First-principles data

crystal	space group	system	theory	remark	result
MnRhGe	Ima2	(101) surface	r²SCAN	-	E_surf 1.45 J/m²
Ca₄Ni₃(CN)₂C	C2/m	-	r²SCAN	-	G 38 GPa; tensile modulus 99 GPa
Ti₂ZnAl₃	Cmmm	-	r²SCAN	-	cell volume per atom 15.5 Å3/atom
ZrGe₂ (111)	Fddd	-	r²SCAN	-	r2SCAN energy change on adsorption of N₂ without dissociation -0.18 eV
Sr7Sn3O2	Cmmm	(010) surface	r²SCAN	-	r2SCAN energy change on adsorption of NH₃ without dissociation -0.71 eV
Cu₃VSe₄	P-43m	neutral Cu vacancy, in the copper-rich limit	r²SCAN	-	energy of formation 1.01 eV
β-Tl₂TeO₃	-	F in an interstitial position	the study of a defect in DD-RSH-CAM (with r2SCAN+rVV10's lattice and size correction)	-	donor level below the CBM (DD-RSH-CAM) 2.13 eV; DD-RSH-CAM acceptor ionisation energy of the defect, measured from the valence band edge 1.50 eV; depth of the deepest CTL from the closest band edge (DD-RSH-CAM functional) 1.50 eV
Sr₂₃RhHf₄O₃₂	Amm2	-	r²SCAN	-	magnetic moment per atom 0.00 Bohr magnetons per atom
Ti₃Hg₃O (311)	Fd-3m	-	r2SCAN+rVV10	perhaps lowered by a distortion	E_surf 0.98 J/m²
MnCo₂Al₄	R-3m	-	r²SCAN	-	v_F (rms) 5.17 10⁵ m/s; ω_p,a 4.98 eV; b-axis plasma frequency 4.98 eV; c-axis plasma frequency 1.30 eV
MgHf₂N₃	Immm	-	r²SCAN	-	magnetic moment per atom 0.00 Bohr magnetons per atom
La3YTi4O14	R-3m	-	r²SCAN	-	cell volume per atom 12.6 Å3/atom